Task: estimate the r²SCAN result for Ag₂MgLa₃ in P4/mmm.
Answer: mean Bader charge (La) 1.10 e, mean Bader charge (Mg) -0.51 e and mean Bader charge (Ag) -1.39 e

Task: estimate the r²SCAN result for SnTiCa₂Si₂O₁₀ in P1̄.
Answer: mean Bader charge (Ca) 1.64 e, mean Bader charge (Ti) 2.40 e, mean Bader charge (Sn) 2.66 e, mean Bader charge (Si) 3.31 e and mean Bader charge (O) -1.50 e

Q: What does r²SCAN give for MoO₃ in Pna2₁?
A: The mean Bader charge (Mo) is 2.87 e and the mean Bader charge (O) is -0.96 e.

Q: What does r²SCAN give for Ag₂AcBS₄ in I222?
A: The mean Bader charge (Ag) is 0.35 e, the mean Bader charge (Ac) is 2.11 e, the mean Bader charge (B) is 1.62 e and the mean Bader charge (S) is -1.11 e.